r2SCAN+rVV10 run on TaNiO4 (space group #109), (100)-oriented surface, 9.8 Å thick layer finished: electron affinity χ = 7.12 eV